formula; case; functional; remark; thermochemical threshold E_th(0 K) [eV]
gas-phase dissociative ionization e⁻ + GeHMe2Cl → GeHMe2⁺ + Cl + 2 e⁻; -; PBE0-D3(BJ)//ωB97X-D3(BJ); not checked against measurements; 11.08
the gas-phase dissociative ionization e⁻ + Me2S → CH3SCH2 + H⁺ + 2 e⁻; parent molecule: dimethyl sulfide; PBE0-D3(BJ)//ωB97X-D3(BJ); not checked against measurements; 17.44